{"formula": "Ga6Pd4Ba", "sg": "P-6m2", "xc": "DFT-r2SCAN", "plasma frequency [eV]": 4.99, "rms Fermi velocity [×10⁵ m/s]": 7.53, "resistivity times mean free path [×10⁻¹⁶ Ω m²]": 15.5, "lowest plasma frequency [eV]": 3.98, "highest plasma frequency [eV]": 6.55, "resistivity times mean free path along best axis [×10⁻¹⁶ Ω m²]": 9.69}